DFT results

r²SCAN+SOC run on tetragonal TiCoNi2Al4 in No. 123, titanium-site niobium, substituted fraction x = 1/4 finished: density of states within about 0.4 eV of the Fermi level = 0.527 states/eV per atom